Calculated properties

## Rb4SnBr6 (space group R-3c, #167)
r²SCAN+rVV10 results
mean Bader charge on rubidium atoms: 0.85 e
mean Bader charge on tin atoms: 1.14 e
mean Bader charge on bromine atoms: -0.76 e